First-principles data

Q: What does r2SCAN give for a Zn atom (bonded to 4 O; 3.77 Å from the defect) at an O vacancy (charge 0; the missing O was bonded to 1 Ga and 3 Zn; nearest metals Zn at 1.5 Å, Ga at 1.6 Å, Zn at 2.0 Å, Zn at 2.7 Å and Zn at 3.5 Å) in a-InGaZnO (In:Ga:Zn = 1:3:6) (remark: not checked against measurements; a learned potential made the glass; with the core hole its sign may differ)?
A: The initial-state Zn 1s binding energy relative to the average for zinc in the defect-free film is 0.36 eV and the initial-state Zn 1s core-level binding energy shift relative to the same atom in the defect-free structure is -0.01 eV.

Q: What does r2SCAN give for a Zn atom (bonded to 4 O; to 5 O without the defect; 3.77 Å from the defect) at an O vacancy holding two H (charge 0; as two H on metals; the missing O was bonded to 1 Ga and 3 Zn; nearest metals Ga at 1.8 Å, Zn at 2.1 Å, Zn at 2.2 Å, Zn at 3.1 Å and Zn at 3.2 Å) in non-crystalline Ga-Zn oxide of metal composition Ga:Zn = 1:2 (remark: not checked against measurements; a learned potential made the glass; includes a lasting rearrangement of the glass; with the core hole its sign may differ)?
A: The initial-state Zn 1s binding energy relative to the average for zinc in the defect-free film is 0.25 eV and the initial-state Zn 1s core-level binding energy shift relative to the same atom in the defect-free structure is 0.06 eV.

Q: What does r2SCAN give for a Zn atom (bonded to 4 O; 3.41 Å from the defect) at an O vacancy (charge +2; the missing O was bonded to 2 In, 1 Ga and 1 Zn; nearest metals In at 1.9 Å, Ga at 2.0 Å, In at 2.6 Å, In at 2.9 Å and Zn at 3.2 Å) in a-InGaZnO (In:Ga:Zn = 3:1:2) (remark: not checked against measurements; a learned potential made the glass; includes a lasting rearrangement of the glass; without the cell's charged background, about 0.2 eV higher per unit of positive charge; with the core hole its sign may differ)?
A: The initial-state Zn 1s binding energy relative to the average for zinc in the defect-free film is 0.06 eV and the initial-state Zn 1s core-level binding energy shift relative to the same atom in the defect-free structure is 0.15 eV.

Q: What does r2SCAN give for a Zn atom (bonded to 4 O; 2.92 Å from the defect) at interstitial H (charge +1; as a hydroxyl; nearest metals In at 2.7 Å, In at 2.8 Å, Zn at 2.9 Å, Zn at 2.9 Å and Ga at 3.1 Å) in a-InGaZnO (In:Ga:Zn = 1:1:2) (remark: not checked against measurements; a learned potential made the glass; without the cell's charged background, about 0.2 eV higher per unit of positive charge; with the core hole its sign may differ)?
A: The initial-state Zn 1s binding energy relative to the average for zinc in the defect-free film is 0.07 eV and the initial-state Zn 1s core-level binding energy shift relative to the same atom in the defect-free structure is 0.08 eV.

Task: estimate the r2SCAN result for a Zn atom (bonded to 4 O and 1 H; to 4 O without the defect; 1.84 Å from the defect) at an O vacancy with one H 3.4 Å away (charge -1; as H on metal; the missing O was bonded to 2 Ga and 2 Zn; the metals nearest to the vacant site are Zn at 1.3 Å, Zn at 1.6 Å, Ga at 2.3 Å, In at 2.8 Å and Ga at 3.2 Å) in amorphous InGaZnO4 (cooled at 3 K/ps) (remark: not checked against measurements; a learned potential made the glass; it may ionize in a larger cell; metals trap two of the electrons, and in HSE06 such forms are almost never as stable as charge +1; without the cell's charged background, about 0.2 eV higher per unit of positive charge; with the core hole its sign may differ).
Answer: initial-state Zn 1s binding energy relative to the average for zinc in the defect-free film -0.02 eV and initial-state Zn 1s core-level binding energy shift relative to the same atom in the defect-free structure 0.04 eV

Task: estimate the r2SCAN result for a Zn atom (bonded to 3 O; to 4 O without the defect; 2.41 Å from the defect) at an O vacancy holding one H (charge +1; as H on metal; the missing O was bonded to 2 Ga and 2 Zn; nearest metals Ga at 1.8 Å, Ga at 2.1 Å, Zn at 2.4 Å, Zn at 2.4 Å and Zn at 3.5 Å) in non-crystalline Ga-Zn oxide of metal composition Ga:Zn = 1:1 (remark: not checked against measurements; a learned potential made the glass; without the cell's charged background, about 0.2 eV higher per unit of positive charge; with the core hole its sign may differ).
Answer: initial-state Zn 1s binding energy relative to the average for zinc in the defect-free film 0.98 eV and initial-state Zn 1s core-level binding energy shift relative to the same atom in the defect-free structure 0.74 eV

Q: What does r2SCAN give for a Zn atom (neighbours O at 1.91, 1.94, 2.05 and 2.32 Å; nearest metal Ga at 3.00 Å; 2.55 Å from the defect) at an O vacancy (charge +2; the missing O was bonded to 1 In, 1 Ga and 1 Zn; nearest metals Zn at 2.5 Å, In at 2.8 Å, Ga at 2.9 Å, Ga at 3.2 Å and Zn at 3.3 Å) in amorphous In-Ga-Zn oxide (In:Ga:Zn = 1:2:1) (remark: not checked against measurements; a learned potential made the glass; without the cell's charged background, about 0.2 eV higher per unit of positive charge; with the core hole its sign may differ)?
A: The initial-state Zn 1s binding energy relative to the average for zinc in the defect-free film is 0.71 eV and the initial-state Zn 1s core-level binding energy shift relative to the same atom in the defect-free structure is 0.62 eV.

Q: What does r2SCAN give for a Zn atom (bonded to 4 O; to 5 O without the defect; 2.44 Å from the defect) at an O vacancy (charge 0; the missing O was bonded to 1 Ga and 3 Zn; nearest metals Ga at 1.6 Å, Zn at 1.7 Å, Zn at 1.9 Å, Zn at 2.4 Å and Zn at 3.4 Å) in a-InGaZnO (In:Ga:Zn = 2:1:3) (remark: not checked against measurements; a learned potential made the glass; with the core hole its sign may differ)?
A: The initial-state Zn 1s binding energy relative to the average for zinc in the defect-free film is -0.01 eV and the initial-state Zn 1s core-level binding energy shift relative to the same atom in the defect-free structure is 0.24 eV.

Task: estimate the r2SCAN result for a Zn atom (bonded to 4 O; 3.76 Å from the defect) at interstitial H (charge -1; as H on metal; nearest metals Zn at 1.6 Å, Zn at 1.7 Å, Zn at 2.8 Å, Zn at 3.1 Å and Zn at 3.2 Å) in non-crystalline Ga-Zn oxide of metal composition Ga:Zn = 1:5 (remark: not checked against measurements; a learned potential made the glass; usually not the lowest form at this charge; includes a lasting rearrangement of the glass; without the cell's charged background, about 0.2 eV higher per unit of positive charge; with the core hole its sign may differ).
Answer: initial-state Zn 1s binding energy relative to the average for zinc in the defect-free film 0.23 eV and initial-state Zn 1s core-level binding energy shift relative to the same atom in the defect-free structure -0.23 eV

Task: estimate the r2SCAN result for a Zn atom (bonded to 4 O; 3.70 Å from the defect) at interstitial H (charge -1; as H on metal; nearest metals Zn at 1.7 Å, In at 1.9 Å, In at 2.7 Å, In at 3.1 Å and In at 3.2 Å) in non-crystalline In-Zn oxide of metal composition In:Zn = 2:1 (remark: not checked against measurements; a learned potential made the glass; usually not the lowest form at this charge; without the cell's charged background, about 0.2 eV higher per unit of positive charge; with the core hole its sign may differ).
Answer: initial-state Zn 1s binding energy relative to the average for zinc in the defect-free film -0.10 eV and initial-state Zn 1s core-level binding energy shift relative to the same atom in the defect-free structure 0.09 eV

Task: estimate the r2SCAN result for a Zn atom (bonded to 5 O; to 4 O without the defect; 3.74 Å from the defect) at interstitial H (charge -1; as H on metal; nearest metals Zn at 1.8 Å, In at 2.0 Å, In at 2.1 Å, Zn at 2.9 Å and Zn at 2.9 Å) in non-crystalline In-Zn oxide of metal composition In:Zn = 1:2 (remark: not checked against measurements; a learned potential made the glass; usually not the lowest form at this charge; includes a lasting rearrangement of the glass; without the cell's charged background, about 0.2 eV higher per unit of positive charge; with the core hole its sign may differ).
Answer: initial-state Zn 1s binding energy relative to the average for zinc in the defect-free film -0.09 eV and initial-state Zn 1s core-level binding energy shift relative to the same atom in the defect-free structure 0.13 eV

Task: estimate the r2SCAN result for a Zn atom (bonded to 4 O; 3.12 Å from the defect) at interstitial H (charge -1; as a hydroxyl; nearest metals In at 2.3 Å, Ga at 2.5 Å, Ga at 2.6 Å, Ga at 2.7 Å and Zn at 3.0 Å) in a-InGaZnO (In:Ga:Zn = 2:3:1) (remark: not checked against measurements; a learned potential made the glass; metals trap two of the electrons, and in HSE06 such forms are almost never as stable as charge +1; includes a lasting rearrangement of the glass; without the cell's charged background, about 0.2 eV higher per unit of positive charge; with the core hole its sign may differ).
Answer: initial-state Zn 1s binding energy relative to the average for zinc in the defect-free film 0.35 eV and initial-state Zn 1s core-level binding energy shift relative to the same atom in the defect-free structure 0.27 eV

Task: estimate the r2SCAN result for a Zn atom (neighbours O at 1.88, 1.89 and 1.89 Å; nearest metal Zn at 2.74 Å; 2.58 Å from the defect) at an O vacancy (charge +2; the missing O was bonded to 2 In and 2 Zn; nearest metals Zn at 2.0 Å, In at 2.4 Å, Zn at 2.6 Å, In at 2.9 Å and Zn at 3.3 Å) in non-crystalline In-Zn oxide of metal composition In:Zn = 1:5 (remark: not checked against measurements; a learned potential made the glass; without the cell's charged background, about 0.2 eV higher per unit of positive charge; with the core hole its sign may differ).
Answer: initial-state Zn 1s binding energy relative to the average for zinc in the defect-free film 0.80 eV and initial-state Zn 1s core-level binding energy shift relative to the same atom in the defect-free structure 0.96 eV

Task: estimate the r2SCAN result for a Zn atom (with a share of the trapped electrons; neighbours O at 1.87, 2.00 and 2.49 Å; nearest metal Zn at 2.48 Å; 1.58 Å from the defect) at an O vacancy with one H 3.8 Å away (charge -1; as H on metal; the missing O was bonded to 1 In, 1 Ga and 2 Zn; the metals nearest to the vacant site are Zn at 1.6 Å, In at 1.6 Å, Zn at 2.1 Å, Zn at 2.4 Å and Ga at 2.9 Å) in a-InGaZnO (In:Ga:Zn = 1:1:4) (remark: not checked against measurements; a learned potential made the glass; it may ionize in a larger cell; metals trap two of the electrons, and in HSE06 such forms are almost never as stable as charge +1; without the cell's charged background, about 0.2 eV higher per unit of positive charge; with the core hole its sign may differ).
Answer: initial-state Zn 1s binding energy relative to the average for zinc in the defect-free film 0.96 eV and initial-state Zn 1s core-level binding energy shift relative to the same atom in the defect-free structure 0.62 eV

Task: estimate the r2SCAN result for a Zn atom (with a share of the trapped electrons; neighbours O at 1.95, 1.98 and 2.06 Å; nearest metal In at 2.75 Å; 2.77 Å from the defect) at interstitial H (charge -1; as a hydroxyl; nearest metals Zn at 2.4 Å, Zn at 2.5 Å, Zn at 2.8 Å, Zn at 2.8 Å and Zn at 2.8 Å) in non-crystalline In-Zn oxide of metal composition In:Zn = 1:1 (remark: not checked against measurements; a learned potential made the glass; it may ionize in a larger cell; metals trap two of the electrons, and in HSE06 such forms are almost never as stable as charge +1; without the cell's charged background, about 0.2 eV higher per unit of positive charge; with the core hole its sign may differ).
Answer: initial-state Zn 1s binding energy relative to the average for zinc in the defect-free film 0.70 eV and initial-state Zn 1s core-level binding energy shift relative to the same atom in the defect-free structure 0.94 eV

Q: What does r2SCAN give for a Zn atom (bonded to 5 O; to 4 O without the defect; 2.64 Å from the defect) at interstitial H (charge -1; as a hydroxyl; nearest metals Zn at 2.3 Å, Zn at 2.6 Å, In at 2.7 Å, In at 2.9 Å and In at 2.9 Å) in amorphous In-Ga-Zn oxide (In:Ga:Zn = 5:1:6) (remark: not checked against measurements; a learned potential made the glass; it may ionize in a larger cell; metals trap two of the electrons, and in HSE06 such forms are almost never as stable as charge +1; includes a lasting rearrangement of the glass; without the cell's charged background, about 0.2 eV higher per unit of positive charge; with the core hole its sign may differ)?
A: The initial-state Zn 1s binding energy relative to the average for zinc in the defect-free film is -0.01 eV and the initial-state Zn 1s core-level binding energy shift relative to the same atom in the defect-free structure is -0.42 eV.